rhombohedral Mo4V3 [R-3, No. 148] by r2SCAN -> spectral position of the reflectivity minimum 420 nm, R_min at the reflectivity dip 55 %